Simulation summary

uncovered (110) face of tantalum, surface Ta atom (bonded to 9 Ta, and to O and N of the adsorbate; 0.2 Å above the adsorbate-free surface's top heavy atom) beside reacted NO (split into N (on Ta) and O (on Ta)), adsorbate coverage of 0.81 per nm² by r2SCAN ΔSCF on r2SCAN+rVV10 geometries (remark: other products may be lower) => Ta 4f7/2 core-level binding energy (CLBE, Fermi-level reference, aligned to one measured peak) 22.45 eV, binding energy offset of the tantalum 4f7/2 photoemission peak from the substrate's own peak 0.88 eV, initial-state contribution to the substrate-referenced tantalum 4f7/2 binding-energy shift 0.85 eV, relaxation contribution to the Ta 4f7/2 chemical shift with respect to the substrate peak 0.03 eV